When Ca1 Pt8 in I4/mmm is calculated with r2SCAN meta-GGA, the magnetic moment is 0.00 Bohr magnetons per atom.

When CdZnSi2As4 in I-42m is calculated with HSEsol, the computed Eg (direct) is 0.60 eV, the bandgap calculated with spin–orbit coupling (SOC) is 0.49 eV, the D_calc is 4.99 g/cm³ and the formation energy ΔEcp relative to the most competing phases is 79 meV per atom.

We ran r2SCAN meta-GGA on Mg2Zn in P63/mmc and found that its heat of formation is 0.01 eV/atom.

We ran r2SCAN meta-GGA on Al1 Ni1 Si1 in F-43m and found that its magnetic moment is 0.00 Bohr magnetons per atom.